- HfZr2Rh3 in #71, (112)-oriented surface: r2SCAN surface energy 1.88 J/m²